DFT results

compound  system  theory  remark  change in E_ads with respect to the pristine surface (positive = less strongly bound) [eV]
molybdenum cyclo[CCHCHCHCHCH] fragment on Mo(321) with a 7.2 C/nm² precoverage  1.11 nm² cell  RPBE//rev-vdW-DF2  the same calculation in rev-vdW-DF2 missed its lab check on clean surfaces; the surface itself rearranges; the layer rearranges into a higher form than its reference, and a lower one may exist; an adsorbate's ring lies on the surface, and has nearly left its metal  -0.40
O adatom on Rh(211) precovered with 7.9 O atoms per nm²  1.78 nm² cell  r2SCAN+rVV10//rev-vdW-DF2  the same calculation in rev-vdW-DF2 missed its lab check on clean surfaces; the layer rearranges into a higher form than its reference, and a lower one may exist; the slab's lower magnetic state isn't used; the clean surface's cell may differ in width  0.83